Simulation summary

Formula, Space group, System, Method, Formation energy E_f [eV]
ordered Mg₀.₅Zn₀.₅O, No. 160, "V_Mg (q = 0) defect, 28-atom host supercell, chemical potentials taken from the elemental phases", MACE-MPA-0 (machine-learned potential), 7.07